{"compound": "CsB4O6", "space_group": "Pbam", "method": "DFT (r2SCAN)", "formation energy per atom [eV per atom]": -2.41}
{"compound": "PaPt8", "space_group": "I4/mmm, No. 139", "method": "DFT (r2SCAN)", "formation energy per atom [eV per atom]": -0.56}
{"compound": "Au3Pb7Pt7Sc3Sn3Th7", "space_group": "R3m, No. 160", "method": "r²SCAN+rVV10", "formation energy per atom [eV per atom]": -0.92}
{"compound": "Ca7CdSb16Zn16", "space_group": "C2/m, No. 12", "method": "HSEsol", "formation energy per atom [eV per atom]": -0.48}
{"compound": "Al8Au3Ga", "space_group": "Pm-3m, No. 221", "method": "DFT (r2SCAN)", "formation energy per atom [eV per atom]": -0.37}
{"compound": "chromium antimony triselenide (CrSbSe3)", "space_group": "Pnma, No. 62", "method": "r²SCAN+rVV10", "formation energy per atom [eV per atom]": -0.59}
{"compound": "FeO10TaTi3", "space_group": "C2/m, No. 12", "method": "r²SCAN+U", "formation energy per atom [eV per atom]": -2.98}
{"compound": "B6BeMg", "space_group": "Imma, No. 74", "method": "r²SCAN+rVV10", "formation energy per atom [eV per atom]": 0.05}
{"compound": "dibasic strontium phosphate (SrHPO4)", "space_group": "P2_12_12_1, No. 19", "method": "hybrid DFT (HSE06)", "formation energy per atom [eV per atom]": -2.49, "observed": "SrHPO4 (phase not stated): formation enthalpy = -431.3 kcal/mol (298 K)"}
{"compound": "Sn7Te8", "space_group": "P4/mmm", "method": "r²SCAN+rVV10", "formation energy per atom [eV per atom]": -0.22}
{"compound": "Ge2LaRu2", "space_group": "I4/mmm, No. 139", "method": "DFT (r2SCAN)", "formation energy per atom [eV per atom]": -0.74}
{"compound": "Gd17BiO27", "space_group": "P3", "method": "DFT (r2SCAN)", "formation energy per atom [eV per atom]": -3.52}